Calculated properties

Crystal; System; Functional; Remark; ⁶⁹Ga isotropic hyperfine coupling constant [MHz]; Smallest-magnitude principal component of the ⁶⁹Ga HFC tensor [MHz]; Gallium-69 principal hyperfine parameter A of intermediate magnitude [MHz]; Principal ⁶⁹Ga HFCC (largest in magnitude) [MHz]
amorphous oxide of Ga and Zn in the atomic ratio 2:1; "Ga atom (neighbours O at 1.82, 1.87, 1.88 and 1.88 Å; nearest metal Ga at 2.87 Å; 2.18 Å from the defect) at an O vacancy holding two H (charge +1; as H2; the missing O was bonded to 2 Ga and 2 Zn; nearest metals Ga at 2.2 Å, Ga at 2.3 Å, Zn at 2.3 Å, Zn at 2.4 Å and Zn at 3.4 Å)"; HSE06 on r2SCAN geometries; "not checked against measurements; a learned potential made the glass; this method's Ga and In couplings were 30 to 70% too small in two measured radicals; the isotropic part lacks core polarization; this form is never the stable one in HSE06"; 25.8; 22.5; 22.9; 32.0